orthorhombic MnTeMoO6 in P21212 was studied in r2SCAN (remark: not the ground state), where its total magnetic moment per atom equals 0.6 Bohr magnetons per atom.

Within optB88-vdW, a neutral nitrogen interstitial in tetragonal intermetallic TiCuAl4 in I4/mmm (24-atom cell, from the pure elements) (remark: doubtful: it includes the strain energy of another functional's geometry) is found to have a formation energy E_f of -2.6 eV.

Within r2SCAN, a neutral Sr vacancy in SrLaRh2N2 in P-4m2 (24-atom cell) (remark: doubtful) is found to have a DOS within ~0.4 eV of EF of 0.379 states/eV per atom.

tetragonal intermetallic CoNi2(001) surface in I41/amd (10.3 Å film) was studied in r2SCAN, where its E_surf equals 2.5 J/m^2.

Within r2SCAN+rVV10, neutral interstitial indium in tetragonal ordered In0.125Ga0.625Al0.25N in P-42m (32-atom cell, from the pure elements) is found to have a formation energy E_f of 10.2 eV.

tetragonal LaZrSi (lanthanum zirconium silicide) in P4/nmm was studied in HSEsol, where its DOS within ~0.4 eV of EF equals 0.884 states/eV per atom.

Cu3AgCd2Ge2S4Se4 in C2 was studied in r2SCAN, where its average volume per atom equals 22 Å³ per atom.

Br substituting for I in a sheet of AcPtI (12.5% Br) was studied in PBEsol, where its ionisation energy equals 4.7 eV.

Within PBEsol, the (10-10) facet of hexagonal MgIn2As2 (magnesium indium arsenide) in P63/mmc (10.5 Å film) is found to have a work function of 4.8 eV.

Within HSE03, rhombohedral ordered Mg0.2Cd0.8Se0.4Te0.6(11-20) surface in R3m (6.7 Å film) (remark: doubtful: it includes the strain energy of another functional's geometry) is found to have an E_surf of 0.3 J/m^2.

Within r2SCAN, As substituting for Sn in a sheet of TiNiSnS3 (1 in 6) (remark: doubtful) is found to have a work function of 4.7 eV.

D019 MoCo3(0001) surface (6.0 Å film) was studied in WC, where its DOS within ~0.2 eV of EF equals 1.040 states/eV per atom, its spin polarisation of the electronic states near the Fermi level equals -46.01 % and its highest spin magnetic moment among all atomic sites equals 0.779 μB.

Within HSE06, orthorhombic Tl2PdClBr3(010) surface in Amm2 (15.2 Å film) is found to have a conduction band minimum below the vacuum level of 3.6 eV.

Ti3Co3Ni2Al2 in C2/m was studied in r2SCAN, where its formation energy per atom equals -0.5 eV atom⁻¹.

monoclinic Nb2TiSe6 (niobium titanium selenide) in C2/m was studied in r2SCAN+rVV10, where its DOS within ~0.2 eV of EF equals 0.564 states/eV per atom.

Hf2Se in P63/mmc was studied in r2SCAN+SOC, where its DOS within ~0.2 eV of EF equals 0.378 states/eV per atom.

rhombohedral NaPrS2 (sodium praseodymium sulfide) in R-3m was studied in PBEsol, where its total magnetic moment per atom equals 0.5 Bohr magnetons per atom.

A neutral hydrogen interstitial in rhombohedral ordered CdS0.875Se0.125 in R3m (48-atom cell, from the pure elements) was studied in LDA (remark: doubtful: it includes the strain energy of another functional's geometry), where its formation energy E_f equals 1.4 eV.

The neutral silver vacancy in trigonal intermetallic PtPd2Ag3 in P-3m1 (36-atom cell, from the pure elements) was studied in HSE06 (remark: doubtful: it includes the strain energy of another functional's geometry), where its formation energy E_f equals 1.3 eV.

A substitutional aluminum impurity at the platinum site in cubic intermetallic BaSrPt in F-43m (1 in 8) was studied in mBEEF (remark: doubtful: the moment doesn't fit the electron count, so bands are partly filled on this k-mesh), where its total spin moment ms of the cell equals 1.758 μB and its highest spin magnetic moment among all atomic sites equals 0.081 μB.

Within r2SCAN+SOC, a neutral indium-on-silver antisite in L21 ScAg2In (64-atom cell, from the pure elements) (remark: doubtful) is found to have a formation energy E_f of 0.1 eV.

Within PBEsol, orthorhombic Ti3Fe5RuSi3 (titanium iron ruthenium silicide) in Imm2 is found to have a vt (polycrystal) of 4.548 km/s and a Debye temperature from elastic wave velocities of 665.9 K.

Within PBEsol, Pd4CuAg in P-1 is found to have an average volume per atom of 14 Å³ per atom.

half-Heusler NaCdAs(110) surface (18.4 Å film) was studied in r2SCAN+rVV10, where its conduction band minimum below the vacuum level equals 3.4 eV.